{"formula": "SrCoF5", "sg": "C2/c, no. 15", "xc": "HSE06", "computed least direct gap [eV]": 4.37}
{"formula": "Y2IrInC", "sg": "P4/mmm, no. 123", "xc": "r2SCAN", "interband ε2 (0.5 eV)": 44, "interband ε2 (0.75 eV)": 33, "interband ε2 (1 eV)": 20, "interband ε2 (1.25 eV)": 16, "interband ε2 (1.5 eV)": 12, "interband ε2 (2 eV)": 16}
{"formula": "CeYbSe3", "sg": "Cmcm", "xc": "r²SCAN+rVV10", "permittivity at 633 nm (ε1)": 8.3, "permittivity at 633 nm (ε2)": 4.9}
{"formula": "Ba2PdGa3Ge4", "sg": "P-4m2, no. 115", "xc": "r2SCAN", "absorption of a small sphere in water (400 to 700 nm) [μm²/μm³]": 16, "absorption of a small sphere in water (700 to 1350 nm) [μm²/μm³]": 4.9}
{"formula": "Hf2Ir3Al9", "sg": "Cmcm", "xc": "r2SCAN", "interband ε2 (0.5 eV)": 14, "interband ε2 (0.75 eV)": 14, "interband ε2 (1 eV)": 16, "interband ε2 (1.25 eV)": 23, "interband ε2 (1.5 eV)": 24, "interband ε2 (2 eV)": 29}
{"formula": "Fe2Ga", "sg": "P-62m", "xc": "r2SCAN", "permittivity at 633 nm (ε1)": -3.0, "permittivity at 633 nm (ε2)": 18}
{"formula": "perovskite holmium cobaltite", "xc": "r²SCAN+U", "hole mass (along a) [m_e]": 5.0, "hole mass (along b) [m_e]": 5.6, "hole mass (along c) [m_e]": 9.1}
{"formula": "Sr2Rh4InSb3", "sg": "P-4m2, no. 115", "xc": "r2SCAN", "mean Bader charge (Sr) [e]": 1.42, "mean Bader charge (Rh) [e]": -0.80, "mean Bader charge (In) [e]": 0.41, "mean Bader charge (Sb) [e]": -0.01}